At the r²SCAN+rVV10 shifted to the HSE06 gap level, FrAgPuS₃ [Cmcm, orthorhombic] shows a long-wavelength refractive index of 2.59, a clamped-ion dielectric permittivity ε(∞) of 6.69, a 589 nm refractive index of 3.12, a long-wavelength Δn of 0.549, a birefringence value (Δn) at λ = 589 nm of 1.622 and an energy at which direct absorption first reaches 1 per micrometre of 1.61 eV.

At the r²SCAN shifted to the HSE06 gap level, Sr₄PtO₆ [R-3c, rhombohedral] shows a long-wavelength refractive index of 2.03, a clamped-ion dielectric permittivity ε(∞) of 4.12, a 589 nm refractive index of 2.08, a long-wavelength Δn of 0.033, a birefringence value (Δn) at λ = 589 nm of 0.036 and an Abbe number of 27.

At the r²SCAN shifted to the HSE06 gap + spin-orbit coupling level, TlInAt₂ [R-3m, rhombohedral] shows a long-wavelength refractive index of 3.11, a clamped-ion dielectric permittivity ε(∞) of 9.69, a 589 nm refractive index of 3.92, a long-wavelength Δn of 0.001, a birefringence value (Δn) at λ = 589 nm of 0.005 and an energy at which direct absorption first reaches 1 per micrometre of 1.11 eV.

According to r²SCAN+rVV10 shifted to the HSE06 gap, BiSiTe3 [R-3] has a long-wavelength refractive index of 3.72, a clamped-ion dielectric permittivity ε(∞) of 13.9, a 589 nm refractive index of 5.30, a long-wavelength Δn of 0.281, a birefringence value (Δn) at λ = 589 nm of 0.899 and an energy at which direct absorption first reaches 1 per micrometre of 1.57 eV.

At the r²SCAN+rVV10 shifted to the HSE06 gap level, C₁₃H₂₁BrN₂O [P-1, triclinic] shows a long-wavelength refractive index of 1.70, a clamped-ion dielectric permittivity ε(∞) of 2.90, a 589 nm refractive index of 1.74, a long-wavelength Δn of 0.224, a birefringence value (Δn) at λ = 589 nm of 0.254 and an Abbe number of 28.

According to r²SCAN+rVV10 shifted to the HSE06 gap, C₁₀H₁₁N₃O₃ [P-1, triclinic] has a long-wavelength refractive index of 1.81, a clamped-ion dielectric permittivity ε(∞) of 3.29, a 589 nm refractive index of 1.90, a long-wavelength Δn of 0.524, a birefringence value (Δn) at λ = 589 nm of 0.665 and an Abbe number of 11.

According to r²SCAN+U+rVV10 shifted to the HSE06 gap, CsNaCoBr₄ [P2₁/m, monoclinic] has a long-wavelength refractive index of 1.73, a clamped-ion dielectric permittivity ε(∞) of 3.01, a 589 nm refractive index of 1.77, a long-wavelength Δn of 0.016, a birefringence value (Δn) at λ = 589 nm of 0.016 and an Abbe number of 31.

At the r²SCAN+rVV10 shifted to the HSE06 gap level, K₂CaMgSb₂ [P-4m2, tetragonal] shows a long-wavelength refractive index of 2.60, a clamped-ion dielectric permittivity ε(∞) of 6.76, a 589 nm refractive index of 3.13, a long-wavelength Δn of 0.040, a birefringence value (Δn) at λ = 589 nm of 0.110 and an energy at which direct absorption first reaches 1 per micrometre of 2.05 eV.

At the r²SCAN+rVV10 shifted to the HSE06 gap level, CH₅MnO₄P [Pnma, orthorhombic] shows a long-wavelength refractive index of 1.58, a clamped-ion dielectric permittivity ε(∞) of 2.49, a 589 nm refractive index of 1.59, a long-wavelength Δn of 0.024, a birefringence value (Δn) at λ = 589 nm of 0.025 and an Abbe number of 67.

At the r²SCAN shifted to the HSE06 gap level, Al₂(SeO₄)₃ [R-3, rhombohedral] shows a long-wavelength refractive index of 1.68, a clamped-ion dielectric permittivity ε(∞) of 2.83, a 589 nm refractive index of 1.70, a long-wavelength Δn of 0.002, a birefringence value (Δn) at λ = 589 nm of 0.002 and an Abbe number of 54.

According to r²SCAN shifted to the HSE06 gap, Ce₂N₂Se [P-3m1, trigonal] has a long-wavelength refractive index of 3.17, a clamped-ion dielectric permittivity ε(∞) of 10.0, a 589 nm refractive index of 4.32, a long-wavelength Δn of 0.091, a birefringence value (Δn) at λ = 589 nm of 0.073 and an energy at which direct absorption first reaches 1 per micrometre of 2.13 eV.

At the r²SCAN+rVV10 shifted to the HSE06 gap level, C₁₁H₁₁CdNO₅ [P-1, triclinic] shows a long-wavelength refractive index of 1.70, a clamped-ion dielectric permittivity ε(∞) of 2.89, a 589 nm refractive index of 1.74, a long-wavelength Δn of 0.203, a birefringence value (Δn) at λ = 589 nm of 0.231 and an Abbe number of 25.